Simulation summary

Task: estimate the PBEsol+DMFT at 600 K with a fixed double counting, paramagnetic result for D023 Pd3Mn (space group I4/mmm).
Answer: E_g (DMFT, paramagnetic) 0.0 eV, largest instantaneous local magnetic moment along one axis from DMFT 4.20 Bohr magnetons and long-lived local magnetic moment (DMFT) 4.12 Bohr magnetons

Task: estimate the r²SCAN+DMFT at 600 K with a fixed double counting, paramagnetic result for CuCo2Ge2 (space group Pmma).
Answer: E_g (DMFT, paramagnetic) 0.0 eV, correlation-induced mass enhancement calculated with DMFT 1.37, Sommerfeld coefficient γ per formula unit from DMFT 10.6 mJ/(mol K²), largest instantaneous local magnetic moment along one axis from DMFT 1.37 Bohr magnetons and largest PM-state long-lived site magnetic moment along one axis calculated with DMFT 0.21 Bohr magnetons